Y2Sb in Pnma, (110)-oriented surface, film thickness 7.6 Å | DFT (PBEsol) | vacuum work function 3.27 eV
In4PdPt2 in R-3m, (10-11)-oriented surface, film thickness 10.8 Å | DFT-LDA | vacuum work function 4.20 eV
Mo2Si3C5 in Imm2, (010) surface, 15.3 Å film | DFT (PBEsol) | vacuum work function 5.14 eV
Zn2AuPd6 in Fmmm, (010)-oriented surface, film thickness 10.9 Å | DFT (r2SCAN) | vacuum work function 4.85 eV
TaPdTe5 in Cmcm, sheet, 2 layers | DFT-LDA | vacuum work function 5.03 eV
ScYSb2, (001)-oriented film, around 8 Å thick, {110} surface in the parent cubic setting, substitutional Bi on the outermost Sb sites | DFT (r2SCAN) | vacuum work function 3.96 eV
Ru3Ta5 in P4/mmm, (110)-oriented surface, film thickness 4.5 Å | DFT (r2SCAN) | vacuum work function 4.39 eV
Mn2ScYCSi2 in Cm, (010)-oriented surface, film thickness 7.4 Å | DFT (r2SCAN) | vacuum work function 3.88 eV
Ru2MoNb3, (010)-oriented film, approx. thickness: 13 Å, orientation: {110} (parent cubic basis) | BLYP | vacuum work function 3.74 eV
Zn5Cu4Pd in P4/mmm, (110)-oriented surface, film thickness 4.2 Å | DFT (r2SCAN) (remark: doubtful: the cells may differ in a second way, such as a distortion that only some of them made, so their differences needn't come from the stated change) | vacuum work function 4.56 eV
Mo4W8V in R-3m, (0001)-oriented surface, film thickness 11.7 Å | hybrid DFT (HSE06) | vacuum work function 4.07 eV
manganese monoboride in Cmcm, (001)-oriented surface, film thickness 4.4 Å | hybrid DFT (HSE06) | vacuum work function 4.62 eV
AlInScN3 in C2/c, (010)-oriented surface, film thickness 4.7 Å | DFT-LDA | vacuum work function 5.20 eV
ordered Ta0.5Nb0.5P in Pc, (010)-oriented surface, film thickness 14.1 Å | DFT-LDA | vacuum work function 4.10 eV
Co2Ir3W, (110)-oriented film, ~8 Å thick, indexed on the ordered crystal's axes, outermost Co replaced by Ni | DFT (PBEsol) | vacuum work function 4.95 eV
fcc platinum, (001)-oriented surface, film thickness 9.8 Å | r2SCAN+SOC | vacuum work function 5.69 eV; vs experimental value: Pt (fcc, Fm-3m): work function 5.65 eV (polycrystal)
Al4CuAg2Ir in P3m1, (11-20)-oriented surface, film thickness 10.5 Å | hybrid DFT (HSE06) (remark: doubtful: the cells may differ in a second way, such as a distortion that only some of them made, so their differences needn't come from the stated change) | vacuum work function 4.55 eV
In5Ag12Au2, (100)-oriented film, thickness t ≈ 13 Å (ordered-cell indices) | vdW-DF2 | vacuum work function 4.51 eV
LaAuZn2 in Cmcm, (001) surface, 6.8 Å film | r2SCAN+D3(BJ)-ATM | vacuum work function 3.94 eV
Al2Pd8Hf in Immm, (010)-oriented surface, film thickness 10.3 Å | hybrid DFT (HSE06) | vacuum work function 4.46 eV
WReS4, I substituting for S (site 3 of 4) in a sheet, 1 in 24 | DFT (r2SCAN) (remark: doubtful: a missing or small moment may come from starting with too little spin, or none) | vacuum work function 5.67 eV
Sn4AuNi in P21/c, (001)-oriented surface, film thickness 13.2 Å | DFT (r2SCAN) | vacuum work function 4.44 eV
In4AuRh, (101)-oriented film, around 7 Å thick, {111} surface in the parent cubic setting, substitutional Tl on the outermost In sites | DFT (PBEsol) | vacuum work function 4.02 eV
AlFe3Sc2 in P63/mmc, (10-10)-oriented surface, film thickness 12.9 Å | hybrid DFT (HSE06) (remark: doubtful) | vacuum work function 3.52 eV
Zr3Fe2Ir in P4/mmm, (110) surface, 4.5 Å film | DFT-LDA | vacuum work function 3.25 eV
AlIn2ScN4 in R3m, (11-20)-oriented surface, film thickness 7.9 Å | DFT (r2SCAN) | vacuum work function 4.41 eV
CuPd2Zr in Pmmn, (100)-oriented surface, film thickness 9.1 Å | DFT (r2SCAN) | vacuum work function 4.35 eV
Sn2In2AuSb in R-3m, (11-20)-oriented surface, film thickness 8.1 Å | DFT (PBEsol) | vacuum work function 4.35 eV
AuAl in P4/nmm, (001) surface, 15.8 Å film | TASK | vacuum work function 3.87 eV
Zn5MnHf6 in Immm, (001)-oriented surface, film thickness 6.8 Å | hybrid DFT (HSE06) | vacuum work function 4.51 eV
Ni4Ti in I4/m, (110)-oriented surface, film thickness 4.0 Å | hybrid DFT (HSE06) | vacuum work function 4.48 eV
Bi3Ca2 in C2/m, (110)-oriented surface, film thickness 12.0 Å | SCAN+rVV10 | vacuum work function 4.00 eV